DFT results

Task: estimate the r2SCAN meta-GGA result for V2Mn (I4/mmm).
Answer: energy of formation -0.1 eV/atom

Task: estimate the r²SCAN+rVV10 result for Ga3Bi5 (P21/m).
Answer: energy of formation 0.1 eV/atom

Q: What does r2SCAN meta-GGA give for LaGdO2 (R-3m)?
A: The energy of formation is -3.1 eV/atom.

Task: estimate the r²SCAN+rVV10 result for Ac2MgAgSbAs2 (R3m).
Answer: energy of formation -1.1 eV/atom

Q: What does r2SCAN meta-GGA give for SrAs3 (C2/m)?
A: The energy of formation is -0.7 eV/atom.

Q: What does r²SCAN+rVV10 give for Mg2HgCdTe4 (R3m)?
A: The energy of formation is -0.7 eV/atom.

Task: estimate the r²SCAN+U+rVV10 result for NiSc2SbO6 (P1).
Answer: energy of formation -2.7 eV/atom

Task: estimate the r2SCAN meta-GGA result for Hf5TiN5 (C2/m).
Answer: energy of formation -1.7 eV/atom

Task: estimate the r2SCAN meta-GGA result for YRhZnSi (Pnma).
Answer: energy of formation -0.8 eV/atom

Task: estimate the DFT (PBEsol) result for NbMoFeRu3ZnSn (P4/nmm).
Answer: energy of formation -0.1 eV/atom

Task: estimate the r2SCAN meta-GGA result for WGaSi (Cmce).
Answer: energy of formation 0.0 eV/atom

Task: estimate the r2SCAN meta-GGA result for Na2MgMn2P2H2 (I4/mmm).
Answer: energy of formation -0.6 eV/atom